First-principles data

At the HSE06 ΔSCF on r²SCAN geometries level, an In atom (neighbours O at 2.11, 2.15, 2.17, 2.21 and 2.25 Å; H at 1.93 Å; nearest metal In at 3.23 Å; 1.93 Å from the defect) at an O vacancy holding two H (charge +2; as one H on metal and a hydroxyl; the missing O was bonded to 4 In; nearest metals In at 1.9 Å, In at 2.2 Å, In at 2.3 Å, In at 2.5 Å and In at 3.7 Å) in a-In2O3 (remark: not checked against measurements; a learned potential made the glass; without the cell's charged background, about 0.2 eV higher per unit of positive charge) shows a ΔE_B(In 3d) with respect to the pristine-film In average of 0.06 eV. At the HSE06 on r²SCAN+rVV10 geometries level, Hf0.5Zr0.5O2, polar orthorhombic phase (Pca21) (film orientation (111), biaxial strain +2%, one Hf16Zr16O64 SQS, switching path: uniform, polar ↔ spacer layer swap) (remark: not checked against measurements; may be too low, as this method's own top may lie elsewhere; another path to the same state is lower) shows a ΔE_sw (switching barrier) of 29.4 meV per formula unit.